## Cd4ZnSeTe4 in Cm
PBEsol results
frequency of the lowest Γ-point optical mode (negative values denote imaginary frequencies): 31.77 cm-1